At the r²SCAN level, B at a vacancy trap on the W sublattice of hexagonal WC (P-6m2) (B adjacent to 2 C) shows an energy quantum of the softest of the three localised boron vibrations with the host held fixed of 34 meV, a B LVM energy (middle of 3 modes, fixed host) of 88 meV and a highest of the three localised-mode energies of boron (frozen host) of 115 meV. According to r²SCAN, B at a vacancy trap on the C sublattice of orthorhombic Mo2C (Pbcn) (B adjacent to 6 Mo) has an energy quantum of the softest of the three localised boron vibrations with the host held fixed of 81 meV, a B LVM energy (middle of 3 modes, fixed host) of 85 meV and a highest of the three localised-mode energies of boron (frozen host) of 88 meV. According to r²SCAN, B at a vacancy trap on the N sublattice of tetragonal Ti2N (P42/mnm) (B adjacent to 6 Ti) has an energy quantum of the softest of the three localised boron vibrations with the host held fixed of 66 meV, a B LVM energy (middle of 3 modes, fixed host) of 81 meV and a highest of the three localised-mode energies of boron (frozen host) of 84 meV.